{"formula": "Mg6ZnGa2", "sg": "P-62m, no. 189", "xc": "hybrid DFT (HSE06)", "formation energy [eV/atom]": -0.11}
{"formula": "CsH3Cu2S2O10", "sg": "C2/m, no. 12", "xc": "SevenNet-0 (machine-learned potential)", "shear modulus (Hill average) [GPa]": 12.39, "Young's modulus (Hill average) [GPa]": 30.84, "Poisson's ratio (Hill average)": 0.245, "longitudinal speed of sound in a polycrystal [km/s]": 3.333, "transverse speed of sound in a polycrystal [km/s]": 1.937, "elastic Debye temperature [K]": 268.0}
{"formula": "AgCu4NiSn2", "sg": "Pm, no. 6", "case": "-1% biaxial strain parallel to (010)", "xc": "BLYP", "theoretical band gap [eV]": 0.00}
{"formula": "YFeIn5", "sg": "P4/mmm", "xc": "DFT (PBEsol)", "transverse speed of sound in a polycrystal [km/s]": 2.294, "elastic Debye temperature [K]": 271.5}
{"formula": "PdAu4", "sg": "Immm, no. 71", "xc": "EAM (force field)", "remark": "without LO-TO splitting", "highest zone-center phonon [cm-1]": 145}
{"formula": "BaNiGe2", "sg": "Cmcm, no. 63", "xc": "hybrid DFT (HSE06)", "formation energy [eV/atom]": -0.44}
{"formula": "Ti2InTe4", "sg": "P2/m, no. 10", "xc": "optB88-vdW", "remark": "doubtful: it includes the strain energy of another functional's geometry", "formation energy [eV/atom]": -0.60}
{"formula": "ScAlO3 (scandium aluminate)", "sg": "P6_3/mmc, no. 194", "xc": "DFT (LDA)", "electron effective mass [m_e]": 0.72}
{"formula": "MnPd5", "sg": "Amm2, no. 38", "case": "-1.5% axial strain in the [100] direction", "xc": "DFT (r2SCAN)", "density of states within about 0.4 eV of the Fermi level [states/eV per atom]": 1.190, "energy relative to the unstrained cell [meV/atom]": 1.361, "uniaxial stress, positive in tension [GPa]": -2.396}
{"formula": "Sc4GaC2Pb", "sg": "P-6m2, no. 187", "xc": "DFT (r2SCAN)", "bulk modulus [GPa]": 95}
{"formula": "VPd5", "sg": "Cmmm", "case": "-1.6% biaxial strain in the (100) plane", "xc": "DFT (LDA)", "density of states within about 0.2 eV of the Fermi level [states/eV per atom]": 0.978, "spin polarisation near the Fermi level [%]": 34.23, "largest spin moment on one atom [μB]": 0.674}
{"formula": "HfZr3Se12", "sg": "Cm", "case": "+3% uniaxial strain along [010]", "xc": "DFT (r2SCAN)", "electron effective mass [m_e]": 0.45}
{"formula": "SrAg3Ga", "sg": "I4mm, no. 107", "case": "lattice fixed to that of SrZn3Ga", "xc": "GAM", "density of states within about 0.2 eV of the Fermi level [states/eV per atom]": 0.455}
{"formula": "WFe6Ir", "sg": "P4/mmm, no. 123", "xc": "WC", "magnetic moment [μB/atom]": 1.62}
{"formula": "Fr2SnH6", "sg": "P-3m1, no. 164", "xc": "PET-MAD-S 1.6+D3(BJ) (machine-learned potential)", "volume [Å³/atom]": 20.6}
{"formula": "Pd6HfGe4", "sg": "P-6m2, no. 187", "xc": "DFT (r2SCAN)", "bulk modulus [GPa]": 161}
{"formula": "CoAg", "sg": "P3m1, no. 156", "case": "lattice fixed to that of CoCu", "xc": "optB88-vdW", "magnetic moment [μB/atom]": 0.73}
{"formula": "CaSiOSe2", "sg": "P2_12_12_1, no. 19", "xc": "SevenNet-0 (machine-learned potential)", "shear modulus (Hill average) [GPa]": 17.91, "Young's modulus (Hill average) [GPa]": 44.17, "Poisson's ratio (Hill average)": 0.233, "longitudinal speed of sound in a polycrystal [km/s]": 3.806, "transverse speed of sound in a polycrystal [km/s]": 2.246, "elastic Debye temperature [K]": 261.9}
{"formula": "RaAgSCl", "sg": "P4/nmm, no. 129", "xc": "DFT (PBEsol)", "electron effective mass [m_e]": 0.23}
{"formula": "C10H9N3", "sg": "P-1, no. 2", "case": "pressurized to 1.5 GPa", "xc": "rVV10", "remark": "doubtful", "electron effective mass [m_e]": 6.35}
{"formula": "LuCu4", "sg": "I4/m, no. 87", "xc": "r2SCAN+rVV10", "volume [Å³/atom]": 14.0}
{"formula": "Hf4N2AsS", "sg": "P-6m2, no. 187", "xc": "DFT (PBEsol)", "formation energy [eV/atom]": -1.54}
{"formula": "Ir2CoZn", "sg": "C2/m", "case": "spins parallel", "xc": "DFT (LDA)", "density of states within about 0.4 eV of the Fermi level [states/eV per atom]": 1.186, "spin polarisation near the Fermi level [%]": -6.12, "largest spin moment on one atom [μB]": 0.470}
{"formula": "BaCaMnO4", "sg": "Fmm2, no. 42", "xc": "ωB97X", "magnetic moment [μB/atom]": 0.00}
{"formula": "VBAsO", "sg": "P4/nmm, no. 129", "xc": "PBEsol+DMFT", "largest lasting moment of a d shell in the paramagnet [μB]": 2.571, "largest instantaneous moment of a d shell [μB]": 2.747}
{"formula": "Co6InGa3Al2", "sg": "Cm", "xc": "DFT (PBEsol)", "formation energy [eV/atom]": -0.33}
{"formula": "LaYSn2Sb2O12", "sg": "P31m, no. 157", "case": "+0.75% biaxial strain parallel to (0001)", "xc": "r2SCAN0", "theoretical band gap [eV]": 4.50}
{"formula": "C18H8N4O2", "sg": "C2/m, no. 12", "case": "pressurized to 4 GPa", "xc": "rVV10", "remark": "doubtful", "electron effective mass [m_e]": 1.56}
{"formula": "NbZr2Te3SSe2", "sg": "Cm", "xc": "r2SCAN+D3(BJ)", "volume [Å³/atom]": 26.6}
{"formula": "Sb2SSeTe", "sg": "C2/m, no. 12", "case": "-3% biaxial strain parallel to (100)", "xc": "rev-vdW-DF2", "longest distance from Te to its first shell of neighbours [Å]": 2.978, "strain normal to the (100) plane [%]": 3.272}
{"formula": "CoSe (cobalt(II) selenide)", "sg": "P4_2/mmc, no. 131", "xc": "PBEsol+DMFT", "largest lasting moment of a d shell in the paramagnet [μB]": 0.980, "largest instantaneous moment of a d shell [μB]": 1.634, "mass enhancement of the quasiparticles": 2.941}
{"formula": "WRh3", "sg": "P6_3/mmc, no. 194", "xc": "mBEEF", "formation energy [eV/atom]": -0.31}